Compound	Space group	Functional	Lowest phonon among the waves that double the cell (negative if imaginary) by r2SCAN+U [cm⁻¹]	Highest phonon at Γ without the LO shift by r2SCAN+U [cm⁻¹]	Most imaginary phonon (negative, or 0 if there is none) by r2SCAN+U [cm⁻¹]	Lowest optical phonon at Γ (negative if imaginary) by r2SCAN+U [cm⁻¹]	Top of the phonon spectrum by r2SCAN+U [cm⁻¹]
Ba3Mn7O10	Pmmn	harmonic phonons (r2SCAN+U, with PBEsol+U's Born charges)	-49	569	-49	-49	570